Calculations on a Ga atom (bonded to 4 O; 3.80 Å from the defect) (the lower in shift of 2 such) at interstitial H (charge +1; as a hydroxyl; nearest metals Ga at 2.4 Å, Ga at 2.4 Å, Ga at 2.5 Å, Ga at 2.5 Å and Ga at 2.6 Å) in amorphous Ga2O3 with DFT-r2SCAN (remark: not checked against measurements; a learned potential made the glass; without the cell's charged background, about 0.2 eV higher per unit of positive charge; with the core hole its sign may differ) yield a Ga 1s BE shift (initial state only) vs. mean Ga BE of the defect-free film of -0.03 eV and an initial-state chemical shift of the Ga 1s XPS binding energy from the same atom's defect-free value of 0.22 eV. Calculations on the aqueous cleavage of the Si-N bond of Si(NHSiH3)2(NH2)-NH2 (a cluster model of silicon nitride) by F⁻ with NH4⁺ (3 further explicit waters, etchant at 1 mol/L, its parts already together, associative path) with LC-ωPBE-D3(BJ)/SMD//B3LYP-D4 (remark: this method missed its lab check) yield a ΔG of the reactant complex vs. separated reactants (25 °C) of 18.7 kJ mol⁻¹, a Gibbs free energy of the first transition state (Si-F bond formation) relative to the separated reactants at 25 °C of 44.9 kJ mol⁻¹, a Gibbs free energy at 25 °C of adduct intermediate Int1 referenced to the infinitely separated reactants of -11.2 kJ mol⁻¹, a Gibbs free energy of the second intermediate (adduct) relative to the separated reactants at 25 °C of -10.8 kJ mol⁻¹, a ΔG‡(TS2) with respect to the separated reactants for Si–N bond scission at 25 °C of 15.7 kJ mol⁻¹ and a free energy of the product complex with respect to the isolated reactants at 25 °C of -51.6 kJ mol⁻¹. With DFT-r2SCAN, we obtain for In migration by the interstitial mechanism in ZrSiO4 [I41/amd] (path: the lowest for long-range travel along one line, charge +1) (remark: not checked against measurements) a lowest principal value of the migration dipole tensor, P_saddle − ⟨P_ground⟩ with the ground state averaged over its orientations (positive when it dilates the lattice) of -0.8 eV, a middle eigenvalue of ΔP = P_saddle − ⟨P_ground state⟩, with ⟨ ⟩ the average over orientations (positive for lattice expansion) of -0.6 eV and a ΔP_max, largest principal elastic dipole of the transition state after subtracting the orientation-averaged ground-state dipole (positive for dilatation of the crystal) of 2.3 eV. Calculations on the bimolecular gas-phase abstraction step CH3 + SiCl(CH3)3 → CH4 + SiCl(CH2)(CH3)2 with ωB97M-V//ωB97X-D3(BJ) yield a reaction enthalpy ΔHr (298 K) of -12.4 kJ mol⁻¹, a ΔG of reaction at 100 °C and 1 bar of -15.5 kJ mol⁻¹, a ΔG of reaction at 200 °C and 1 bar of -16.0 kJ mol⁻¹, a ΔG of reaction at 300 °C and 1 bar of -16.3 kJ mol⁻¹ and a ΔG of reaction at 400 °C and 1 bar of -16.6 kJ mol⁻¹. Calculations on O on N's site with added H near the interface of Si3N4 on the polar faces of Al0.25Ga0.75N (4.1 Å into the Al0.25Ga0.75N from interface 1, the metal face, (0001), of Al0.25Ga0.75N against Si3N4) with DFT-HSE06 (remark: one site in one model; a metastable level; the passivant doesn't stay bonded at the defect; its depth differs with its charge; this method missed its lab check) yield a +2/+1 trap level above the Al0.25Ga0.75N valence band edge of 2.98 eV. Calculations on the reaction NiCp2* + O* → Ni(Cp)* + cyclo[CH(O)CHCHCHCH]* on Ni(111) with harmonic transition-state theory on rev-vdW-DF2 (remark: this method missed its lab check on barriers; the program warned about an electronic state; the path may rise further; a lower path, on which other bonds change too, may exist; only an estimate, as no saddle converged) yield a base-10 logarithm of the per-site forward rate constant in s⁻¹ at 200 °C and unit coverages of 9.1, a base-10 logarithm of the per-site forward rate constant in s⁻¹ at 300 °C and unit coverages of 9.6, a base-10 logarithm of the per-site forward rate constant in s⁻¹ at 400 °C and unit coverages of 10.0 and a lg(k_rev/s⁻¹) at 300 °C, site-normalised, unit coverages of 4.7. With PBE0-D3(BJ)//ωB97X-D3(BJ), we obtain for gas-phase DEA of Sb(tBu)Cl2 yielding SbCl2⁻ and a neutral tBu radical (remark: not checked against measurements; a ground state's spin is unsure) a thermochemical threshold at 0 K of 0.34 eV. With r2SCAN+rVV10 on rev-vdW-DF2 geometries, we obtain for an ordered monolayer of the amine C10H6F17N (R-NH2 → RNH2*, R = 1H,1H,2H,2H-perfluorodecyl) on pristine (0001) facet of Ru (Γ = 2.65 molecules nm⁻², 1/cell) (remark: not checked against measurements) an energy change per molecule on reaction of the gas with the uncoated surface (negative if energy is released) of -2.21 eV and a work function of the bare surface of 5.18 eV. With r2SCAN+rVV10 on rev-vdW-DF2 geometries, we obtain for an ordered monolayer of the carboxylic acid C11H5F17O2 (R-COOH → RCOO* + ½ H2, R = 1H,1H,2H,2H-perfluorodecyl) on bare Mo(110) (2.86 molecules per nm², 1 per cell) (remark: this kind of calculation missed its lab check; such changes were mostly too negative; a carboxylate has bent over, and binds through its carbon too) an overlayer-induced change in work function ΔW of 0.14 eV. Calculations on the reaction Si3H8* → SiH3SiH2* + SiH3* on Si-terminated MnP-type RhSi(011) (axes b < a < c) precovered with 4.4 PF3 per nm² (1.58 nm² cell) with harmonic transition-state theory on RPBE//rev-vdW-DF2 (remark: an adsorbed state may be short-lived; only an estimate, as no saddle converged) yield a lg(k_rev/s⁻¹) at 300 °C, site-normalised, unit coverages of 10.0. With r2SCAN molecular dynamics, we obtain for a primary Al recoil in hexagonal AlN [P6_3mc] (wurtzite, coordinated by 4 N, 192-atom supercell at 0 K, recoil direction about 3° from [10-10] and 59° from the direction to a bonded neighbor, impact parameter 0.5 Å with the N atom 3.6 Å ahead, single trajectory at a recoil energy of 97.2 eV) a potential energy relative to the perfect crystal at 3.42 fs of 5.19 eV, a potential energy relative to the perfect crystal at 4.72 fs of 8.07 eV, a potential energy relative to the perfect crystal at 7.4 fs of 16.93 eV, a potential energy relative to the perfect crystal at 10.73 fs of 39.67 eV, a potential energy relative to the perfect crystal at 16.26 fs of 26.19 eV and a potential energy relative to the perfect crystal at 24.11 fs of 40.49 eV. Calculations on an O atom (neighbours Zn at 2.03 Å (which has 4 O), In at 2.11 Å (6 O), Ga at 2.15 Å (5 O), In at 2.31 Å (4 O), Zn at 2.45 Å (5 O); 3.26 Å from the defect) at an O vacancy holding one H (charge -1; as H on metal; the missing O was bonded to 1 In, 1 Ga and 2 Zn; nearest metals In at 2.0 Å, Zn at 2.0 Å, Zn at 2.1 Å, Ga at 2.2 Å and Zn at 3.4 Å) in amorphous oxide with a metal composition of In:Ga:Zn = 1:1:2 with DFT-r2SCAN (remark: such values missed their lab check; a learned potential made the glass; metals trap two of the electrons, and in HSE06 such forms are almost never as stable as charge +1) yield a nuclear quadrupole coupling constant C_Q of ¹⁷O of 2.89 MHz and a quadrupolar asymmetry parameter ηQ of 0.39. With rev-vdW-DF2, we obtain for the reaction 1/3 AlH3(N(CH3)3)(g) + 1/2 [RhCl(CO)2]2(g) → Rh(s) + 1/3 AlCl3(g) + 1/3 N(CH3)3(g) + 2 CO(g) + 1/2 H2(g) (remark: this method missed its lab check, putting depositions too far uphill) an E_elec(products) − E_elec(reactants) of 0.67 eV, a reaction free energy at 200 °C with each gas at 1 bar of -0.99 eV, a reaction free energy at 300 °C with each gas at 1 bar of -1.31 eV and a reaction free energy at 400 °C with each gas at 1 bar of -1.62 eV. Calculations on aluminum at the silicon position adjacent to zirconium at the silicon position in quartz (SiO2) [P3_221] (charge 0, spin 1/2, about C1 symmetry, nucleus: Zr with 4 O at 1.90 to 2.03 Å, part of the defect, 2.03 Å from the atom with the most spin) with r2SCAN on HSE06 geometries (remark: HSE06, which gave the structure, may spread the hole too far) yield an e²qQ/h (⁹¹Zr) of -17.8 MHz and a net spin within the atom's Voronoi cell of -0.007 electrons. With HISS, we obtain for an aluminum vacancy in θ-Al2O3 (Al site in a shell of 4 O, mean radius 1.77 Å, charge states -1 and -2 with net moments of 2 μB and 1 μB respectively, the -1 state being metastable) (remark: from an extrapolated curve; such barriers missed their lab check, and real ones can be far lower) a classical barrier for electron capture at charge state -1 (configuration-coordinate diagram) of 2.32 eV and a classical barrier for hole capture at charge state -2 (configuration-coordinate diagram) of 0.08 eV. Calculations on technetium at the gallium position in GaN (charge +1, spin 1/2, about Cs symmetry, nucleus: Ga with 4 N at 1.92 to 2.01 Å, 3.12 Å from the atom with the most spin) with DFT-HSE06 (remark: the isotropic part lacks core polarization) yield a smallest-magnitude principal value of the ⁶⁹Ga hyperfine tensor of 76.1 MHz, an intermediate-magnitude principal value of the ⁶⁹Ga hyperfine tensor of 76.5 MHz and a largest-magnitude principal value of the ⁶⁹Ga hyperfine tensor of 95.4 MHz. Calculations on a substrate-free ZrO2 film 6 cation layers thick, cut parallel to the (001) plane of the monoclinic P21/c crystal (p(2×1), clean surfaces, 2 substitutional Lu at Zr sites with 1 O vacancy per 54 Å² cell, dopants in the middle of the film) with r2SCAN+rVV10 (remark: not checked against measurements; the doped film is only metastable; the k-mesh can miss a band edge; 4f levels left out) yield an ionisation potential referenced to the higher of the two faces' vacuum levels of 8.15 eV, a depth of the valence band maximum below the lower of the two surface vacuum levels of 8.06 eV, an electron affinity of the surface with the higher vacuum level of 4.09 eV, a χ (surface with lower E_vac) of 4.00 eV and a theoretical band-gap energy (counting any surface states) of 4.1 eV. Calculations on the gas-phase oxidative addition Rh(CH2CHCH2)(CO) + N2H4 → Rh(CH2CHCH2)(NH2)2(CO) with ωB97M-V//ωB97X-D3(BJ) (remark: this method missed its lab check on transition metals' reaction enthalpies; a species has a lower, rearranged form) yield a reaction enthalpy ΔHr (298 K) of -97.3 kJ mol⁻¹, a ΔG of reaction at 100 °C and 1 bar of -30.8 kJ mol⁻¹, a ΔG of reaction at 200 °C and 1 bar of -13.3 kJ mol⁻¹, a ΔG of reaction at 300 °C and 1 bar of 4.0 kJ mol⁻¹ and a ΔG of reaction at 400 °C and 1 bar of 20.9 kJ mol⁻¹. Calculations on a shorted capacitor of tetragonal (P4mm) BaTiO3 (001) between Al(001) electrodes (16 cation planes thick, ending in TiO2 below and BaO above, fcc Al strained to fit the film, started as one domain, polarized away from the top interface, at the interface that the polarization points away from) with r2SCAN+rVV10 (remark: not checked against measurements; an electrode reconstructed) yield a number of contacts per unit area between film O and electrode Al atoms of 6.4 per nm², a d_min(O_film–Al_electrode) of 1.78 angstrom, a mean contact distance between the film's oxygen and the electrode's aluminum atoms of 1.78 angstrom, a number of contacts per unit area between film Ba and electrode Al atoms of 31.8 per nm², a d_min(Ba_film–Al_electrode) of 3.32 angstrom and a mean contact distance between the film's barium and the electrode's aluminum atoms of 3.56 angstrom. Calculations on the ligand-exchange pathway from RuOF4 + SiH2I2 to RuOF3I + SiH2FI in the gas phase with transition-state theory with Eckart tunneling on PBE0-D3(BJ)//ωB97X-D3(BJ) (remark: not checked against measurements) yield a log10(k∞/cm³ molecule⁻¹ s⁻¹) at 100 °C of -18.8, a log10(k∞/cm³ molecule⁻¹ s⁻¹) at 200 °C of -18.0, a log10(k∞/cm³ molecule⁻¹ s⁻¹) at 300 °C of -17.5 and a log10(k∞/cm³ molecule⁻¹ s⁻¹) at 400 °C of -17.0. With r2SCAN on HSE06 geometries, we obtain for lanthanum at the hafnium position adjacent to tantalum at the hafnium position in ZrHfO4 [Pc] (polar orthorhombic phase, Hf and Zr in alternate (001) planes, charge -1, spin 1/2, about C1 symmetry, nucleus: Ta with 7 O at 1.97 to 2.32 Å, part of the defect and with the most spin) a net spin within the atom's Voronoi cell of 0.626 electrons. Calculations on aluminum at the germanium position adjacent to an oxygen vacancy in hexagonal GeO2 (charge 0, spin 1/2, about C1 symmetry, nucleus: O with 2 Ge at 1.74 to 1.78 Å, 1.78 Å from the atom with the most spin) with DFT-HSE06 (remark: the sign means little, as η is near 1) yield a CQ(¹⁷O) of -6.69 MHz and an electric field gradient asymmetry parameter of 0.90. With HSE06 ΔSCF on r2SCAN geometries, we obtain for the nearest metal to an H on metal at an O vacancy holding two H (charge 0) in amorphous oxide with a metal composition of In:Ga:Zn = 2:1:3 (remark: not checked against measurements; a learned potential made the glass) an In 3d core-level shift (CLS) averaged over 7 In sites and referenced to the mean In binding energy in the defect-free film of 0.00 eV, a minimum In 3d core-level binding-energy shift over 7 In sites (relative to the In mean in the defect-free film) of -0.34 eV, an In 3d core-level shift (CLS) from the mean In 3d BE of the defect-free film, maximum across the 7 sites that are In of 0.27 eV, an intersite spread in the chemical shift of the In 3d photoelectron binding energy (1σ, restricted to the 7 sites where that atom is In) of 0.19 eV, an In 3d XPS binding energy shift from the indium average of the defect-free film, mean of the 3 sites coordinated to 4 O and 1 H of 0.08 eV and an In 3d XPS binding energy shift from the indium average of the defect-free film, mean of the 4 sites coordinated to 5 O and 1 H of -0.07 eV. Calculations on CH3Br adsorbed on tetragonal MoSi2(110) with mixed Mo/Si termination with detailed balance with unit sticking on optB88-vdW//rev-vdW-DF2 (remark: the same calculation in rev-vdW-DF2 missed its lab check on binding energies) yield a desorption rate constant at 200 °C, log10(k/s⁻¹) of 6.7, a desorption rate constant at 300 °C, log10(k/s⁻¹) of 8.1 and a desorption rate constant at 400 °C, log10(k/s⁻¹) of 9.1.